First-principles data

GGA-PBEsol gives ilmenite-type ZnSnO3 in R-3 an atomic volume of 11.5 Å³ per atom.
r2SCAN+D3(BJ) predicts that ScAsS3 in P21/m has an atomic volume of 21.3 Å³ per atom.
GGA-PBEsol gives Ta4Pt4Si3Ge in Cm an atomic volume of 15.4 Å³ per atom.
r²SCAN gives TiMoN2 in P-3m1 an atomic volume of 9.8 Å³ per atom.
PET-OMAD-S (machine-learned potential) gives Ba3CuIn in C2/m an atomic volume of 39.4 Å³ per atom.
GGA-PBEsol gives Ti4GaSn in P-6m2 an atomic volume of 16.7 Å³ per atom.
r²SCAN gives Ga3AlAs4 in P3m1 an atomic volume of 22.8 Å³ per atom.
GGA-PBEsol predicts that SrPtPdO6 in P312 has an atomic volume of 13.8 Å³ per atom.
GGA-PBEsol gives Sr6LiMgIn4 in C2/m an atomic volume of 32.8 Å³ per atom.
AM05 predicts that Sc3Te in Cmcm has an atomic volume of 23.0 Å³ per atom.
MACE-MPA-0 (machine-learned potential) predicts that TiCu9 in C2/m has an atomic volume of 12.5 Å³ per atom.
GGA-PBEsol predicts that BeZnS2 in Cm (remark: doubtful: it relaxed to a cell whose proportions differ from the given one's by over 8%) has an atomic volume of 16.7 Å³ per atom.
GGA-PBEsol gives Hg2SnGeAsP3 in P1 an atomic volume of 24.3 Å³ per atom.
GGA-PBEsol predicts that Ca2Pd2CuGe3 in Pm has an atomic volume of 18.8 Å³ per atom.
EAM (force field) predicts that WPt2Cu in Cmmm has an atomic volume of 14.7 Å³ per atom.
r²SCAN gives Bi4AlGa3O12 in P2 an atomic volume of 13.8 Å³ per atom.